ScZrP₂ (scandium zirconium phosphide) (space group R3̄m, No. 166)
functional: r2SCAN meta-GGA
crystallographic density D_x: 4.43 g/cm^3
formation energy with respect to competing phases: 7 meV/atom
crystal binding energy relative to isolated atoms: 5.75 eV per atom
electronic density of states at the Fermi level N(E_F): 0.38 per eV per atom

ScAl₂B₄ (scandium aluminum boride) (space group Immm, No. 71)
functional: linear response in r2SCAN
λ_ep (r2SCAN): 0.18

CsNaO (cesium sodium oxide) (space group Pnma, No. 62)
functional: r2SCAN+rVV10
bulk modulus B_0: 13 GPa

Li₂MoO₃(TeO₃) (space group R3, No. 146)
functional: HSE06 hybrid DFT
theoretical VBM–CBM gap: 3.64 eV